formula; symmetry; system; functional; remark; magnetization M [μB per atom]
MnGa4; Im-3m; +2% biaxial strain in the (001) plane; OFR2; -; 0.00
NaMnSe2; No. 119; -; LDA; -; 1.00
CrPtS2; No. 166; -; HSE12s; doubtful: it relaxed to a cell whose proportions differ from the given one's by over 8%; 0.73
MgVI4; No. 166; -; r2SCAN+SOC; -; 0.50